Calculated properties

| crystal | case | theory | remark | log10(equilibrium coverage) of the molecularly adsorbed species at 250 °C, as a fraction of sites and with reactions neglected |
|---|---|---|---|---|
| methylated a-SiO<sub>2</sub> (SiOCH model) with 2.8 Si-CH<sub>3</sub> and 1.4 OH per nm² | pentanenitrile adsorbed, 1.45 nm² slab cell, gas phase at 10 Pa | transition-state theory on rev-vdW-DF2//r2SCAN+rVV10 | not checked against measurements; one patch of a glass that a learned potential made; the slab may have a lower form | -6.0 |